compound & space group & method & remark & mixing energy relative to CuZn and CuPd in the Pm3̄m structure [meV/atom] \\
\hline
Cu₃PdZn₂ & P3̄m1 & PET-MAD-S 1.6 (machine-learned potential) & doubtful: the cell and its end members may not have kept one structure & -81.35 \\